## titanium rhodium phosphide TiRhP in P6̄2m, (101̄0) face, 21.5 Å slab
r2SCAN results
density of states within about 0.2 eV of the Fermi energy: 0.692 states/eV per atom

## Ir₂Ni intermetallic, thin film exposing the (001) face, t_film ≈ 12 Å, surface ∥ parent {110}_cubic, outermost Ir → Pd
PBEsol results
density of states within about 0.2 eV of the Fermi energy: 1.350 states/eV per atom

## Sb3Se4 in C2/m, sheet, 2 layers
LDA results
remark: doubtful: the cells may differ in a second way, such as a distortion that only some of them made, so their differences needn't come from the stated change
density of states within about 0.2 eV of the Fermi energy: 0.241 states/eV per atom

## In₂S₃Sb₂Te₃ in Pm
r2SCAN+rVV10 results
density of states within about 0.2 eV of the Fermi energy: 0.195 states/eV per atom